- In₂GaBP₄ (No. 121): DFT-PBEsol average volume per atom 19.9 Å^3/atom
- MnOBr (No. 59): r²SCAN+rVV10 average volume per atom 17.7 Å^3/atom
- Ba2LaTaO6 (C2/m), -1% uniaxial strain along [100]: DFT-PBEsol average volume per atom 15.8 Å^3/atom
- Ba₂Li₆In (No. 164), [0001] axis strained uniaxially by +1.5%: DFT-PBEsol average volume per atom 27.9 Å^3/atom